Simulation summary

wurtzite AlN [P6_3mc, hexagonal], O_N–Ca_Al center, charge +1, spin 1/2, about C1 symmetry, nucleus: N with 4 Al at 1.85 to 1.91 Å, 2.81 Å from the atom with the most spin; PBEsol on HSE06 geometries; isotropic ¹⁴N hyperfine coupling a 1.62 MHz; axial ¹⁴N hyperfine coupling b (A∥ = a + 2b) 3.42 MHz; quadrupole coupling eQVzz/h of ¹⁴N -0.11 MHz; net spin on the atom (in its Voronoi cell) 0.064 electrons